{"formula": "molybdenum monocarbide (MoC)", "sg": "P6̄m2", "case": "Ir in solid solution, element-rich limits at μi = μi(pure element) or where a vacancy formation energy reaches zero, other compounds neglected", "xc": "r2SCAN", "remark": "this method missed its lab check; may not be converged with the cell's size; this route is in doubt", "activation energy for C-vacancy-mediated diffusion at equilibrium under Mo-rich conditions, referenced to the most stable site [eV]": 8.53, "equilibrium activation energy Q for diffusion via C vacancies in the C-rich limit, measured from its lowest-energy site [eV]": 9.81}
{"formula": "CH₃N(CH₂)NH(a) → CH₃N(CH)NH(a) + H(a) on the Pt(111) facet", "xc": "optB88-vdW//rev-vdW-DF2", "remark": "the same calculation in rev-vdW-DF2 missed its lab check", "activation barrier relative to the adsorbed reactant [eV]": 0.63}
{"formula": "fluorinated α-Al2O3(0001), with 15.3 F per nm²", "case": "ligand transfer F* + SnCl4 → Cl* + SnFCl3, which hands Cl to a top Al atom (originally bonded to 3 O and 3 F), 1.37 nm² cell", "xc": "transition-state theory on rev-vdW-DF2//r2SCAN+rVV10", "remark": "r2SCAN+rVV10 missed its lab check on barriers; a lower path may exist; a surface atom is also pulled from its site; the products lie above the transition state", "log10 of the rate in s⁻¹ at which a free site reacts over the barrier with the gas at 1 Torr, 150 °C": -24.8, "log10 of the rate in s⁻¹ at which a free site reacts over the barrier with the gas at 1 Torr, 250 °C": -19.7, "log10 of the rate in s⁻¹ at which a free site reacts over the barrier with the gas at 1 Torr, 350 °C": -16.2, "base-10 logarithm of the forward rate constant in s⁻¹ at 150 °C, with the adsorbed state as the initial state": -16.4, "base-10 logarithm of the forward rate constant in s⁻¹ at 250 °C, with the adsorbed state as the initial state": -10.8, "base-10 logarithm of the forward rate constant in s⁻¹ at 350 °C, with the adsorbed state as the initial state": -7.0}
{"formula": "an extra Al atom in amorphous Ti47N33O20", "case": "relaxed from the largest voids, mean over sites", "xc": "PBEsol on r2SCAN geometries", "remark": "not checked against measurements; a learned potential made the glass", "solution energy relative to bulk Al [eV]": -0.10}
{"formula": "2H-tungsten diselenide", "case": "nitrogen-for-selenium substitution (N_Se), 2H phase, experimental lattice constants, charge state 0, C_3v symmetry", "xc": "HSE06", "mean separation of the defect's nitrogen atom from 3 neighbouring tungsten atoms [Å]": 1.998}
{"formula": "ZB indium(III) phosphide", "case": "phosphorus vacancy adjacent to a carbon-for-phosphorus substitution (V_P–C_P), defect charge of 0", "xc": "r2SCAN", "remark": "such values missed their lab check, which had only other elements; one k-point can split like atoms by about 0.3 eV", "In 3d XPS binding energy shift from the pristine host (initial-state approximation, one atom 1.6 Å away from the defect center) [eV]": 0.30, "In 3d XPS binding energy shift from the pristine host (initial-state approximation, one atom 3.0 Å away from the defect center) [eV]": -0.23, "initial-state ΔEB(In 3d), defective minus perfect crystal, for a single atom 3.1 Å from the defect centre (lower signed value of 2 site types there) [eV]": -0.16, "initial-state In 3d core-level binding energy shift relative to the pristine crystal for an atom 3.1 Å from the defect center (higher value of 2 inequivalent site types at that distance) [eV]": 0.44, "P 2p XPS binding energy shift from the pristine host (initial-state approximation, one atom 3.4 Å away from the defect center) [eV]": 0.06, "In 3d XPS binding energy shift from the pristine host (initial-state approximation, one atom 3.5 Å away from the defect center) [eV]": 0.66}
{"formula": "rocksalt magnesia", "case": "osmium-for-magnesium substitution (Os_Mg), net spin moment: 3 μB for charge +3, 2 μB for charge +2", "xc": "HSE06", "remark": "the carrier changes its orbital on the way; such barriers missed their lab check, and real ones can be far lower", "classical hole capture barrier at charge +2 from the configuration coordinate diagram [eV]": 0.02, "activation barrier for capture of a hole at charge +2, Marcus model [eV]": 0.02}
{"formula": "bare bixbyite Y2O3(111)", "case": "Cl atom (bonded to 3 Y of the surface) of reacted SiMe3Cl (split into C3H9Si (on O and Y) and Cl (on Y)), coverage 0.52 per nm²", "xc": "HSE06 ΔSCF on r2SCAN+rVV10 geometries", "remark": "not checked against measurements; other products may be lower", "Cl 2p3/2 binding energy shift relative to Cl bonded to Si in gas-phase trimethylchlorosilane [eV]": -2.11}
{"formula": "Ge–Ge bond oxidation by H₂O₂ in water (GeH(GeH₃)(SiH₃)-GeH₃ cluster model of SiGe)", "case": "one-step oxidation pathway at c_etchant = 1 M, model with 3 additional explicit H₂O", "xc": "B3LYP-D4/C-PCM", "remark": "this method missed its lab check; ωB97M-V's barriers for Ge and SiGe are far above those from measured etch rates", "increase in Gibbs energy at 25 °C across the pair of points setting the barrier in ωB97M-V [kJ mol⁻¹]": 165.4}
{"formula": "bond-breaking step that turns adsorbed CHCHC(CC)CC into adsorbed CCHC(CC)CC plus hydrogen adatom on Al/Ru-terminated RuAl(110)", "xc": "harmonic transition-state theory on RPBE//rev-vdW-DF2", "log10 of the forward rate coefficient in s⁻¹ at 200 °C": 10.9, "log10 of the forward rate coefficient in s⁻¹ at 300 °C": 11.4, "log10 of the forward rate coefficient in s⁻¹ at 400 °C": 11.7, "log₁₀(k_−1/s⁻¹), reverse step, per site with θ = 1 for each reacting adsorbate, T = 300 °C": 8.7}
{"formula": "TiO₂(001) (anatase, hydroxylated, terminal OH at 4.7 nm⁻²)", "case": "C atom (in C2H3O2; bonded to 2 O and C) of the adsorbed product of the step OH* + AcOH → OAc* + H2O, surface coverage 0.78 nm⁻²", "xc": "r2SCAN+rVV10", "remark": "the real surface's full reconstruction is left out; the product may have lower forms", "smallest bonded C–O distance [Å]": 1.23, "C-O bond length (max) [Å]": 1.31, "interatomic distance between bonded C atoms [Å]": 1.49, "vertical offset Δz from the highest non-H atom of the pre-adsorption surface [Å]": 1.0}
{"formula": "diamond cubic silicon", "sg": "Fd3̄m", "case": "substitutional sulfur atom adjacent to a substitutional nitrogen atom (S_Si–N_Si), charge 0, spin 1/2, about C3v symmetry, nucleus: N with 3 Si at 1.83 Å, part of the defect, 4.48 Å from the atom with the most spin", "xc": "PBEsol on HSE06 geometries", "remark": "the cell is far too small for this state; sensitive to the k-mesh", "¹⁴N isotropic hyperfine coupling constant [MHz]": 20.4, "¹⁴N dipolar HFCC A_dip (A∥ = A_iso + 2A_dip) [MHz]": 0.48, "¹⁴N nuclear quadrupole coupling constant [MHz]": -3.01, "Voronoi atomic spin population ρ [electrons]": 0.018}
{"formula": "clean SrO-terminated tetragonal SrTiO₃(001) surface after substitution of 2.5 O nm⁻² by 2 Cl each", "case": "in-plane supercell area: 1.21 nm2", "xc": "rev-vdW-DF2//r2SCAN+rVV10", "remark": "a rebuilt layer, which a real surface needn't reach", "change in the vacuum level from the unmodified surface, with potentials aligned deep in the slab [eV]": 2.78}
{"formula": "HfO2", "sg": "Pca21", "case": "Ti on Hf's site, charge +2, spin 1, about C1 symmetry, nucleus: O with 1 Ti at 2.07 Å, 2 Hf at 2.14 to 2.31 Å and 1 O at 2.24 Å, 2.62 Å from the atom with the most spin", "xc": "DD-PBE0 on HSE06 geometries", "remark": "a lower, rearranged state exists; the electron may be partly the host's own", "¹⁷O hyperfine coupling (Axx + Ayy + Azz)/3 [MHz]": -31.1, "anisotropic ¹⁷O hyperfine coupling constant b (A∥ = a + 2b) [MHz]": -38.1, "¹⁷O quadrupole coupling constant [MHz]": -6.65, "Voronoi atomic spin population ρ [electrons]": 0.523}
{"formula": "F_i in a-In-Ga-O (In:Ga = 1:5)", "case": "site average", "xc": "r2SCAN + transition-state theory", "remark": "a learned potential made the glass; not checked against measurements; a lower hop is often missed; one hop doesn't show how mobile it is", "log10(rate/s⁻¹) of the lowest-barrier F hop to a new site, q = -1, T = 100 °C": 0.4, "log10(rate/s⁻¹) of the lowest-barrier F hop to a new site, q = -1, T = 250 °C": 4.0, "log10(rate/s⁻¹) of the lowest-barrier F hop to a new site, q = -1, T = 400 °C": 6.0}
{"formula": "lone Al atom adsorbed on Ir(111) with both in-plane lattice constants expanded by 1.5%", "xc": "transition-state theory on RPBE with r2SCAN+rVV10's prefactor", "remark": "not checked against measurements", "Γ_hop per path in the easiest direction at 25 °C [s⁻¹]": 1.5e+08, "Γ_hop per path in the easiest direction at 100 °C [s⁻¹]": 1.2e+09, "Γ_hop per path in the easiest direction at 250 °C [s⁻¹]": 1.3e+10, "Γ_hop per path in the easiest direction at 400 °C [s⁻¹]": 4.9e+10}